* KCO2N3 [P21/c]: r²SCAN one-dimensional rms displacement of K atoms at 298 K 0.169 Å, one-dimensional rms displacement of C atoms at 298 K 0.159 Å, one-dimensional rms displacement of O atoms at 298 K 0.195 Å, one-dimensional rms displacement of N atoms at 298 K 0.171 Å
* Ca3TeSe2 [P-3m1], at 600 K: r²SCAN+rVV10 frequency ω at which the normalized cumulative κ_L reaches 50% 58 cm⁻¹, frequency ω at which the normalized cumulative κ_L reaches 90% 123 cm⁻¹
* Hf5Sn4 [P63/mcm]: r²SCAN lattice vibrational free energy at 50 K 22 meV per atom, lattice vibrational free energy at 100 K 17 meV per atom, lattice vibrational free energy at 200 K -8 meV per atom, lattice vibrational free energy at 298 K -44 meV per atom, lattice vibrational free energy at 600 K -199 meV per atom, lattice vibrational free energy at 1000 K -465 meV per atom
* Pb3Li14Rb2O14 [Immm], 300 K: r²SCAN phonon frequency at 50% of cumulative κ_lat (grain size 100 nm) 50 cm⁻¹, phonon frequency at 90% of cumulative κ_lat (grain size 100 nm) 281 cm⁻¹
* NiMnFeS3 [P21/m]: r²SCAN+rVV10 mean force-constant self-term for Ni 123 N/m, mean force-constant self-term for Mn 110 N/m, mean force-constant self-term for Fe 169 N/m, mean force-constant self-term for S 123 N/m
* SnAu2S3 [Cmc21]: r²SCAN and r²SCAN+rVV10 static dielectric constant ε_0 8.4
* Co3Al2Si3O12 [Ia-3d]: r²SCAN+U mean force-constant self-term for Co 101 N/m, mean force-constant self-term for Al 330 N/m, mean force-constant self-term for Si 719 N/m, mean force-constant self-term for O 313 N/m
* Bi2Pd4Zr3Sb2 [I-42m]: r²SCAN lattice vibrational free energy at 50 K 25 meV per atom, lattice vibrational free energy at 100 K 20 meV per atom, lattice vibrational free energy at 200 K -2 meV per atom, lattice vibrational free energy at 298 K -36 meV per atom, lattice vibrational free energy at 600 K -183 meV per atom, lattice vibrational free energy at 1000 K -438 meV per atom
* AgYSe2 [P-421m], p-type transport: r²SCAN with spin–orbit coupling Seebeck coefficient α for a doping density of 1e+18/cm³ at 900 K 590 μV/K, Seebeck coefficient α for a doping density of 1e+19/cm³ at 900 K 394 μV/K, Seebeck coefficient α for a doping density of 1e+20/cm³ at 900 K 216 μV/K, Seebeck coefficient α for a doping density of 1e+21/cm³ at 900 K 136 μV/K
* Hf3NiPd3As4 [Pm]: r²SCAN rms displacement of Hf along the a axis at 298 K 0.070 Å, rms vibrational amplitude of Hf in the b direction at 298 K 0.070 Å, root mean square atomic displacement (Hf, ∥ c, 298 K) 0.069 Å, rms displacement of Ni along the a axis at 298 K 0.098 Å, rms vibrational amplitude of Ni in the b direction at 298 K 0.085 Å, root mean square atomic displacement (Ni, ∥ c, 298 K) 0.086 Å
* Os2ThSi2 [I4/mmm]: r²SCAN intrinsic resistivity at 300 K 23.0 micro-ohm cm
* BiMgO2F [P4mm], at 300 K: r²SCAN+rVV10 median group velocity of heat-carrying phonons along the direction of highest thermal conductivity 2.2 km s⁻¹, median τ_ph (heat carriers, highest-κ direction) 24 ps
* ZnBa2As2 [Ibam], 600 K: r²SCAN+rVV10 κ_lat 0.86 W m-1 K-1, isotopically pure lattice thermal conductivity 0.86 W m-1 K-1, lattice thermal conductivity at a grain size of 100 nm 0.73 W m-1 K-1, lattice thermal diffusivity α_L 0.63 mm²/s, isochoric heat capacity per unit volume 1.36 MJ/(m³ K), heat-capacity-weighted anharmonic linewidth-to-frequency ratio in percent 5.4
* AgYSeS [P21], p-type transport: HSE06 with spin–orbit coupling largest ratio of power factor to scattering time at room temperature 2.9 ×10¹⁰ W/(m K² s), largest ratio of power factor to scattering time at 600 K 11 ×10¹⁰ W/(m K² s), largest ratio of power factor to scattering time at 900 K 26 ×10¹⁰ W/(m K² s)
* Ag3O [P-31m]: r²SCAN with spin–orbit coupling (remark: The undoped crystal's own electrons and holes change the coefficient by 10 μV/K or more up to 10²¹ per cm³ at 300 K, up to 10²¹ at 600 K and up to 10²¹ at 900 K, and the second set's often at heavier doping and lower temperature too. Those values, of which some even have their sign reversed, hang on the overlap, and on giving electrons and holes the same relaxation time. r2SCAN can close a real gap. HSE06 gives these bands no gap) intrinsic carrier concentration at room temperature 5.1e+20 per cm³, intrinsic carrier concentration at 600 K 5.6e+20 per cm³, intrinsic carrier concentration at 900 K 6.4e+20 per cm³
* ReNa5O6 [C2/m]: r²SCAN formation energy from the elements -1.91 eV per atom